DFT results

tetragonal MgGa2SiSb4 [I-42m, No. 121] / PET-OMat-S+D3(BJ) (machine-learned potential) / formation energy per atom: 0.0 eV per atom